Simulation summary

Crystal  Symmetry  Theory  Remark  Result
TiPtNiZn  I-4m2  DFT-PBEsol  -  volume 13 Å^3/atom
Na2Zn2PAs  #187  DFT (r2SCAN)  -  E_form -0.5 eV/atom
TiMo2Si6  #21  r²SCAN+SOC  -  E_form -0.5 eV/atom
TaTiGe  I4/mmm  DFT (r2SCAN)  without LO-TO splitting  top zone-centre optical mode 392 1/cm